1. rhombohedral Ti7Co6Sn7 intermetallic (space group R3): r²SCAN density ρ 6.99 g/cm^3, ΔE vs. competing phases 98 meV per atom, cohesive energy Ec 4.47 eV/atom
2. triclinic ordered Hg0.375Cd0.625P2 (space group P1): r²SCAN+rVV10 density ρ 4.98 g/cm^3, ΔE vs. competing phases 35 meV per atom, cohesive energy Ec 2.83 eV/atom